First-principles data

HSE06 gives Ta_{i} migration in ferroelectric orthorhombic hafnium(IV) oxide (path: the lowest for long-range travel along one line, charge +2) (remark: depends on the cell's size; a rival form or path lies close; the supercell may bias an open shell's anisotropy; not checked against measurements) a lowest principal value of the migration dipole tensor, P_saddle − ⟨P_ground⟩ with the ground state averaged over its orientations (positive when it dilates the lattice) of -4.1 eV, a second-largest eigenvalue of the migration dipole tensor P_sad − ⟨Pgs⟩, ground state averaged over its orientations, positive sign for dilation of 10.1 eV and a largest principal value of the saddle-point elastic dipole tensor relative to the orientationally averaged ground-state dipole tensor (positive for lattice expansion) of 14.6 eV.